VRh₅ (010) in #65, 16.9 Å thick film; v2-sregTM; density of states within about 0.2 eV of the Fermi level 0.926 states/eV per atom
ZrCuGa (100) in #62, 9.7 Å thick film; PBEsol; density of states within about 0.2 eV of the Fermi level 0.934 states/eV per atom
Sr2HfBiO6 in P21/c, (010) surface, 8.9 Å film; HSE06 (remark: doubtful: a missing or small moment may come from starting with too little spin, or none); density of states within about 0.2 eV of the Fermi level 0.183 states/eV per atom
NbW₂S₄Te₂ in #8; BEEF-vdW; density of states within about 0.2 eV of the Fermi level 0.393 states/eV per atom
TiNiCu₂, film, in (001) orientation,, t_film ≈ 10 Å, surface ∥ parent {001}_tet, Ag replacing the outermost Cu; TM; density of states within about 0.2 eV of the Fermi level 0.609 states/eV per atom
L12 Cu₃Zn (111), 6.3 Å thick film; HSE06 (remark: doubtful: the k-mesh, or the interpolation on it, may be too coarse); density of states within about 0.2 eV of the Fermi level 0.266 states/eV per atom
Ca₂Pd₂Au₃ (001) in #12, 19.2 Å thick film; HISS; density of states within about 0.2 eV of the Fermi level 0.245 states/eV per atom
ReOF₂ in #12; r²SCAN+rVV10; density of states within about 0.2 eV of the Fermi level 0.186 states/eV per atom
BaPd₂InAl (100) in #129, 4.6 Å thick film; PBEsol (remark: doubtful); density of states within about 0.2 eV of the Fermi level 0.522 states/eV per atom
MgNi₄Ga₃ (101̄0) in #166, 5.9 Å thick film; r²SCAN+rVV10; density of states within about 0.2 eV of the Fermi level 0.586 states/eV per atom
Pt₃GeBi₅, film, in (101̄0) orientation,, thickness t ≈ 11 Å (ordered-cell indices), Sb substitution at the outermost Bi sites; TASK (remark: doubtful); density of states within about 0.2 eV of the Fermi level 0.546 states/eV per atom
SrGaN (100) in #129, 7.5 Å thick film; mBEEF; density of states within about 0.2 eV of the Fermi level 0.291 states/eV per atom
Ti₂TaBi, film, in (110) orientation,, ≈12-Å-thick layer; LDA; density of states within about 0.2 eV of the Fermi level 0.871 states/eV per atom
B1 gallium(III) phosphide (001), 7.6 Å thick film; rSCAN; density of states within about 0.2 eV of the Fermi level 0.512 states/eV per atom
Pd₂AgZn₆ (101̄0) in #189, 12.8 Å thick film; r2SCAN; density of states within about 0.2 eV of the Fermi level 0.304 states/eV per atom
Ta₂WAl (110) in #123, 9.4 Å thick film; vdW-DF3-opt2; density of states within about 0.2 eV of the Fermi level 0.777 states/eV per atom
Ti₄In₃ (101̄0) in #176, 13.8 Å thick film; r2SCAN; density of states within about 0.2 eV of the Fermi level 1.164 states/eV per atom
MoAlSb (100) in #107, 3.4 Å thick film; HSE06; density of states within about 0.2 eV of the Fermi level 0.266 states/eV per atom
Ca₂AlF₈, film, in (100) orientation,, thickness t ≈ 13 Å (ordered-cell indices), Ba substitution at the outermost Ca sites; optB88-vdW (remark: doubtful: the cells may differ in a second way, such as a distortion that only some of them made, so their differences needn't come from the stated change); density of states within about 0.2 eV of the Fermi level 0.923 states/eV per atom
NbSe₅ in #63, 2D sheet, 2 ML; rVV10; density of states within about 0.2 eV of the Fermi level 0.381 states/eV per atom
Ti5ZnSb2 in I4/mcm, (101) surface, 11.4 Å film; HSE06; density of states within about 0.2 eV of the Fermi level 0.524 states/eV per atom
YNiGe2 in Cmcm, (100) surface, 10.1 Å film; r2SCAN; density of states within about 0.2 eV of the Fermi level 0.527 states/eV per atom
Zr₂Zn₃ in #63; vdW-DF3-opt2; density of states within about 0.2 eV of the Fermi level 1.006 states/eV per atom
BaY2O2 in I4/mmm, (100) surface, 7.9 Å film; PBEsol; density of states within about 0.2 eV of the Fermi level 0.841 states/eV per atom